DFT results

Task: estimate the r2SCAN result for WTeO6 (P4/mmm).
Answer: VRH shear modulus G 142.7 GPa, Young's modulus (Voigt–Reuss–Hill average) 356.3 GPa, Hill-averaged Poisson ratio 0.248, longitudinal sound velocity v_l (polycrystalline) 8.242 km s⁻¹ and polycrystalline transverse sound velocity 4.768 km s⁻¹